Calculated properties

orthorhombic CdZn2S3 (space group Imm2), (100)-oriented surface, 3.9 Å slab
functional: HSE
valence band maximum below the vacuum level: 6.7 eV

tetragonal Sr2Ir2GaSi (space group P4mm)
functional: GGA-PBEsol
DOS within ~0.4 eV of EF: 0.475 states/eV per atom

HfMoSi4 (space group P4/mmm), (110) surface, 9.1 Å film
functional: TM
DOS within ~0.2 eV of EF: 0.527 states/eV per atom

Li3YAs2, (10-10) film, about 11 Å thick (on the ordered crystal's own axes)
functional: HSEsol
E_vac − E_CBM: 3.6 eV